Computed values

SiH₄* → SiH₃* + H* on F-precovered, Si-terminated Mo₃Si(110) (17.7 F/nm²), slab area 1.35 × 10⁻¹⁴ cm² per cell by optB88-vdW//rev-vdW-DF2 (remark: the same calculation in rev-vdW-DF2 missed its lab check on clean surfaces' barriers; the barrier may be too high, as the path starts above the reactants' lowest state; the surface itself rearranges; the layer rearranges into a higher form than its reference, and a lower one may exist; it binds differently on the clean surface) => energy of the transition state less that on the clean surface, both relative to the gas 3.05 eV